Simulation summary

PBEsol ΔSCF on r2SCAN+rVV10 geometries gives a surface Hf atom (bonded to 6 O, and to O of the adsorbate; 1.6 Å below the adsorbate-free surface's top heavy atom; one of 2 alike) beside the adsorbed product of the step O-Ti(OiPr)3* + H2O → O-Ti(OH)(OiPr)2* + iPrOH (earlier: Ti(OiPr)4 binds at O-H and loses OiPr as iPrOH) on HfO2(-111) (monoclinic, hydroxylated, 2.3 terminal OH nm⁻² + 2.3 bridging OH nm⁻²) (areal coverage of 0.76 per square nanometer) (remark: its lab check passed, but had no case like this; the product may have lower forms; less sure for a transition metal in a compound) a core-level Hf 4f7/2 binding-energy shift (relative to the substrate's own line) of 0.12 eV. HSE06 predicts that Ge on Si's site next to S on O's site in α-quartz SiO2 in P3221 (charge -1, spin 1/2, about C1 symmetry, nucleus: O with 1 Si at 1.59 Å and 1 Ge at 1.81 Å, 1.81 Å from the atom with the most spin) (remark: a lower, rearranged state exists) has an isotropic ¹⁷O hyperfine coupling a of -36.2 MHz, an axial ¹⁷O hyperfine coupling b (A∥ = a + 2b) of -4.79 MHz, a quadrupole coupling eQVzz/h of ¹⁷O of -5.62 MHz, a field-gradient asymmetry η of 0.35, a net spin on the atom (in its Voronoi cell) of 0.029 electrons and a net s spin on the atom (in its PAW sphere) of 0.004 electrons. HSE06 predicts that V_N defect in the interface region of Al2SiO5 on GaN(0001) (1.5 Å into the GaN from interface 1 (Ga-face (0001) GaN against Al2SiO5), site bonded to 4 Ga) (remark: one site in one model; one charge is only metastable; a charge may be bound only by the small cell; this method missed its lab check; includes rebonding) has a vertical level above valence band of GaN (charge -3 to -2) of 3.34 eV, a relaxation energy after the vertical transition (charge -3 to -2) of 1.07 eV and a mass-weighted displacement ΔQ between the charge states (-2/-3) of 7.4 amu^½ Å. r2SCAN on r2SCAN+rVV10 geometries gives a Si atom (in SiH3; bonded to 3 H, and to Si of the surface) of reacted Si2H6 (split into H5NSi (with NH2 from the slab, with no bond to the surface) and SiH3 (on Si)) on Si(100)-(2×1), with one NH2 and one H on each dimer, and every NH2 on the same side of the row (coverage 0.85 per nm²) (remark: other products may be lower) a Bader charge of Si (ground state) of 1.97 e, a Bader charge of Si (with the core hole, counting its charge) of 0.85 e and an adsorbate's gain of Bader electrons with the core hole (which overstates the charge transfer) of 0.88. r2SCAN predicts that NiAl in No. 221 (tensile loading in the [221] direction, uniaxial stress state) (remark: past the first instability in r2SCAN) has a shortest Ni-Al distance (among the unstrained crystal's neighbours, at the highest stress) of 2.44 Å, a longest Ni-Al distance (among the unstrained crystal's neighbours, at the highest stress) of 2.93 Å, a shortest Ni-Ni distance (among the unstrained crystal's neighbours, at the highest stress) of 2.74 Å, a longest Ni-Ni distance (among the unstrained crystal's neighbours, at the highest stress) of 3.12 Å, a shortest Al-Al distance (among the unstrained crystal's neighbours, at the highest stress) of 2.74 Å and a longest Al-Al distance (among the unstrained crystal's neighbours, at the highest stress) of 3.12 Å. DD-PBE0 on HSE06 geometries gives the Ga–Ge complex (GaAl–GeAl) in alpha-Al2O3 in No. 167 (charge 0, spin 1/2, about C3 symmetry, nucleus: Al with 6 O at 1.84 to 1.98 Å, 2.85 Å from the atom with the most spin, mean of 3 alike) (remark: this charge is never the stable one) a quadrupole coupling eQVzz/h of ²⁷Al of 2.20 MHz and a net spin on the atom (in its Voronoi cell) of -0.001 electrons. HSE06 gives the Al–Ga complex (AlZr–GaZr) in monoclinic ZrO2 in No. 14 (charge -1, spin 1/2, about C1 symmetry, nucleus: Al with 6 O at 1.88 to 2.04 Å, part of the defect, 1.94 Å from the atom with the most spin) (remark: this charge is never the stable one) a quadrupole coupling eQVzz/h of ²⁷Al of 3.88 MHz, a field-gradient asymmetry η of 0.51, a net spin on the atom (in its Voronoi cell) of -0.008 electrons, a net s spin on the atom (in its PAW sphere) of -0.003 electrons, a net p spin on the atom (in its PAW sphere) of -0.004 electrons and a net d spin on the atom (in its PAW sphere) of -0.001 electrons. LC-ωPBE-D3(BJ)/SMD//B3LYP-D4 gives the NH3-facilitated reaction of water with SiH(SiH3)(OH)-SiH3 (a silicon cluster model) that breaks the Si–Si bond in aqueous solution (3 additional explicit water molecules, 1 M etchant, associative mechanism) (remark: this method missed its lab check) a Gibbs energy barrier at 25 °C (largest rise from the reactants or any minimum reached first) of 66.2 kJ/mol and a log10 of the Eyring rate per bond in s⁻¹ (25 °C, 1 mol/L of etchant) of 1.2. DD-RSH-CAM gives substitutional Bi on the Te site (BiTe) in α-TeO2 in No. 92 (remark: this charge state isn't settled) a distance from the Bi atom to its nearest neighbour, O (charge -1) of 2.08 Å and a displacement of the Bi atom from the lattice site (charge -1) of 0.22 Å. ωB97M-V//ωB97X-D3(BJ) predicts that the gas-phase formation of WO(CH3CH2O)Cl3 and HCl from WOCl4 and CH3CH2OH by protonolysis (remark: this method missed its lab check on transition metals' reaction enthalpies) has a reaction enthalpy at 298 K of -40.2 kJ/mol, a Gibbs energy of reaction at 100 °C and 1 bar of -33.4 kJ/mol, a Gibbs energy of reaction at 200 °C and 1 bar of -31.1 kJ/mol, a Gibbs energy of reaction at 300 °C and 1 bar of -28.9 kJ/mol and a Gibbs energy of reaction at 400 °C and 1 bar of -26.7 kJ/mol. r2SCAN+rVV10 gives O2 at the H-terminated 4H-SiC(000-1) surface, one H atom per topmost C (molecularly adsorbed at 1.02 per nm²) (remark: the gap nearly closes, so it's sensitive to the cell and method; at best metastable, as a reacted form is lower in r2SCAN+rVV10) a shortest nonbonded distance from adsorbate O to surface H of 2.76 Å and a largest change in O-O bond length on adsorption of 0.001 Å. HSE06 (relaxed in HSE06) predicts that interstitial H in amorphous Ga-Zn oxide (Ga:Zn = 1:1) (162-atom sample no. 5, Fermi level at the conduction band minimum, against ½H2) (remark: a learned potential made the glass; the activation energy is too high, to judge by measurements) has a lowest formation energy plus long-range migration barrier (charge +1) of 0.73 eV. HSE06 gives a Si monovacancy near the interface between HfSiO4 and Si(001) (0.4 Å into the Si from interface 1, the upper (001) face of Si against HfSiO4, at a site bonded to 2 O + 2 Si) (remark: one site in one model; one charge is only metastable; includes a wider rearrangement of the stack; not converged with the cell's size; this method missed its lab check; includes rebonding) a mass-weighted displacement ΔQ between the charge states (0/-1) of 20.4 amu^½ Å. PBEsol on rescaled r2SCAN geometries gives a freestanding 1.17-nm-thick (001)-oriented thin film of TaAs in No. 109 (8 atomic layers thick, inequivalent surfaces, Ta-terminated top covered by an ordered hydrogen overlayer at 8.4 atoms nm⁻², T = 300 K, current ∥ the more conductive in-plane ⟨100⟩ axis) (remark: not checked against measurements; for the clean film: a lower magnetic state may have been missed) a ratio to the clean film's ballistic conductance (along the same crystal direction) of 1.02. PBEsol + harmonic transition-state theory on rescaled r2SCAN geometries and vibrations gives Br_i migration in Ti5Si3 in No. 193 (along [001], the fastest diffusion direction) (remark: not checked against measurements; one saddle of the network is mostly a move of host atoms, with an assumed prefactor) a log10 of the diffusivity in m²/s (100 °C) of -43.7, a log10 of the diffusivity in m²/s (400 °C) of -27.1, a log10 of the diffusivity in m²/s (800 °C) of -19.5, an activation energy of diffusion (Arrhenius slope at 400 °C) of 2.75 eV and a log10 of the diffusion prefactor D0 in m²/s (400 °C) of -6.6. PBEsol on HSE06 geometries gives In on Ge's site next to a vacancy of Ge in diamond-cubic Ge in Fd-3m (at the measured lattice, charge -2, spin 1/2, about C2h symmetry, nucleus: Ge with 4 Ge at 2.45 to 2.48 Å, 4.16 Å from the atom with the most spin, mean of 4 alike) (remark: probably depends on the cell's size; sensitive to the k-mesh; the isotropic part lacks core polarization) an isotropic ⁷³Ge hyperfine coupling a of -1.69 MHz and an axial ⁷³Ge hyperfine coupling b (A∥ = a + 2b) of -0.64 MHz. rev-vdW-DF2 gives MoF5* + SiH3* -> MoF4* + SiH3F* on Si-terminated Mo5Si3 (110) (remark: this method puts whole depositions too far uphill) a reaction energy (each species adsorbed separately) of -0.04 eV. PBEsol on r2SCAN geometries predicts that Au in solid solution in ZrB2 in No. 191 (Δμ_i ≤ 0 and vacancy E_f ≥ 0 as the only bounds on the rich limits, no limits from other compounds) (remark: not checked against measurements; may not be converged with the cell's size; this route is in doubt) has an equilibrium activation energy of diffusion as an interstitial, from its most stable site (Zr-rich) of 10.49 eV and an equilibrium activation energy of diffusion as an interstitial, from its most stable site (B-rich) of 10.33 eV. PBEsol on rescaled r2SCAN geometries gives one P atom captured by the Ti monovacancy in TiSi2 in No. 63 (P neighboring 8 Si, incl. Ti vacancy formation, μ_P from PH3 with H2 as product, μ_Ti from pure Ti) (remark: not checked against measurements) a solution energy (without zero-point energy) of 4.17 eV and a solution energy (with zero-point energy from r2SCAN) of 3.99 eV. HSE06 on r2SCAN geometries predicts that an O atom (bonded to 1 In and 2 Zn at 1.93 to 2.03 Å) in amorphous In-Zn-O with In:Zn = 1:3 (quenched, defect-free, sample ID 5) (remark: such values missed their lab check; a learned potential made the glass; the sign means little, as η is near 1) has a quadrupole coupling C_Q of ¹⁷O of -5.11 MHz. PBE0-D3(BJ)//ωB97X-D3(BJ) gives the gas-phase formation of Rh(CH3S)Cl2 and HCl from RhCl3 and CH3SH by protonolysis (remark: the same calculation in ωB97M-V missed its lab check on activation energies; a ground state's spin is unsure) an activation enthalpy at 298 K (from separated reactants, triplet path) of -84.4 kJ/mol. r2SCAN predicts that an O atom (bonded to 1 In and 2 Ga; 2.40 Å from the defect) at an O vacancy with one H 4.3 Å away (charge +1; as H on metal; the missing O was bonded to 1 In and 2 Ga; the metals nearest to the vacant site are Ga at 1.9 Å, In at 2.0 Å, Ga at 2.3 Å, In at 2.9 Å and Ga at 3.5 Å) in amorphous In-Ga-O with In:Ga = 1:2 (remark: not checked against measurements; a learned potential made the glass; without the cell's charged background, about 0.2 eV higher per unit of positive charge; with the core hole its sign may differ) has an initial-state O 1s binding-energy shift (relative to its element's mean in the defect-free film) of 0.52 eV and an initial-state O 1s binding-energy shift (relative to the same atom without the defect) of 0.87 eV. PBEsol predicts that Ru2Al3 in I4/mmm (Os2Al3-type structure, in shear on (010) along [100], other stresses relaxed) (remark: the same calculation in r2SCAN missed its lab check; in r2SCAN an instability sets in before the peak) has an ideal shear strength (first peak of the true stress) of 26.8 GPa. PBE0-D3(BJ) on r2SCAN+rVV10 geometries predicts that the reaction Si-N + HBr → Si-Br + H-N of one molecule with one Si-N bond in SiN:H (Si-rich, amorphous, H content 13 at.%, model Si52N56H16) (minimum over the sampled bonds of this type) (remark: the same calculation in r2SCAN+rVV10 missed its lab check on reaction energies; the glass is a bond-switching model; the attacked bond doesn't fully break) has a reaction energy (from the free gas and the empty glass, negative if favourable) of -0.89 eV. HSE06 gives Li on Zn's site next to Mg on Zn's site in InGaZnO4 in P2/m (Ga and Zn ordered in rows, charge +1, spin 1, about Cs symmetry, nucleus: Zn with 4 O at 1.96 to 2.04 Å, 2.04 Å from the atom with the most spin, mean of 2 alike) a quadrupole coupling eQVzz/h of ⁶⁷Zn of 14.6 MHz, a field-gradient asymmetry η of 0.44, a net spin on the atom (in its Voronoi cell) of -0.002 electrons, a net s spin on the atom (in its PAW sphere) of -0.003 electrons, a net p spin on the atom (in its PAW sphere) of -0.005 electrons and a net d spin on the atom (in its PAW sphere) of 0.006 electrons. PBE0-D3(BJ) on r2SCAN+rVV10 geometries gives the reaction Si-O + CH3OH → Si-OCH3 + H-O of one molecule with one Si-O bond in amorphous SiOC (9 at.% C, no H, modeled as Si42C10O64) (breaking one 1.67 Å bond, chosen for its low saddle-point energy, between an attacked Si with 4 O ligands and a leaving O linking 2 Si at an angle of 133°) (remark: barely checked against measurements; the glass is a bond-switching model; other bonds change too; probably about 0.2 eV too low, to judge by coupled cluster on molecules; includes the molecule's move from another atom, where it may react more easily) an activation barrier (from the molecule's lowest state beside the bond) of 0.48 eV. PBEsol + non-self-consistent spin-orbit coupling on rescaled r2SCAN geometries predicts that a free-standing 1.19 nm thick (001) film of Mo2N in I41/amd (18 atomic layers, 300 K, current along the more conductive in-plane <100> axis) (remark: not checked against measurements) has a ballistic conductance per width of 10.4 G₀/nm, a ballistic conductance per cross-sectional area of 0.681 ×10¹⁵ S/m², a ratio to the bulk's ballistic conductance per area of 0.723 and a ratio to the bulk's conductivity (at the same constant relaxation time) of 0.743. r2SCAN gives Zr at the Ir(111)/3C-SiC(111) coincidence interface with Si-terminated SiC (1 solute per 0.77 nm², 4:3 surface unit cell match, twist angle 30°, SiC strain 1.9% and 1.9%) (remark: not checked against measurements; an idealized interface, with no sites tried inside the SiC) a segregation energy from a substitutional site in bulk Ir (negative if bound) (most stable site) of -0.85 eV. LAK on r2SCAN geometries gives an O atom (bonded to 2 Ga and 1 Zn; 3.29 Å from the defect) at interstitial H (charge -1; as a hydroxyl; nearest metals Ga at 2.5 Å, Ga at 2.8 Å, Ga at 2.8 Å, Ga at 2.8 Å and Zn at 3.2 Å) in amorphous Ga-Zn oxide (Ga:Zn = 5:1) (remark: such values missed their lab check; a learned potential made the glass; metals trap two of the electrons) a quadrupole coupling C_Q of ¹⁷O of 5.35 MHz. harmonic transition-state theory on RPBE//rev-vdW-DF2 predicts that the reaction MoH2Cp2* → MoH2(cyclo[CCHCHCHCH])(Cp)* + H* on Mo(111) (remark: an adsorbate's ring lies on the surface, and has nearly left its metal; it probably has a faster way to split; only an estimate, as no saddle converged; further bonds break past the saddle) has a log10 of the forward rate constant in s⁻¹ (200 °C) of 2.2, a log10 of the forward rate constant in s⁻¹ (300 °C) of 4.2, a log10 of the forward rate constant in s⁻¹ (400 °C) of 5.6 and a log10 of the backward rate constant in s⁻¹ (300 °C, per site at unit coverages) of -0.5. r2SCAN + one-dimensional multiphonon theory with HSE06 coupling predicts that the H–H complex (H_i–H_i) in beta-Si3N4 (spin magnetic moments of 1 and 0 μB in charge states -1 and -2, respectively, metastable in charge state -2) (remark: one charge is never the lowest (negative U); the pair isn't bound at some charges; such values missed their lab check badly, and real capture can be far faster) has a direct multiphonon capture cross-section at 300 K (electron capture at charge -1) of 2.4e-23 cm². TASK on r2SCAN geometries predicts that Al-doped MgZnO2 (Pmc2₁), 6.25% Al_Mg, 1.3×10²¹ cm⁻³ (ordered alloy, neutral dopants in a periodic supercell, undoped r2SCAN lattice parameters, without SOC) (remark: not checked against measurements) has a band velocity relative to the undoped band's (corrected for the array's band folding, at the Fermi surface) of 1, a spectral weight kept by the unfolded band (at the Fermi surface) of 98 %, a share of the band on Al (at the Fermi surface) of 1.0 % and a share of the band on the replaced atom before doping (at the Fermi surface) of 0.5 %.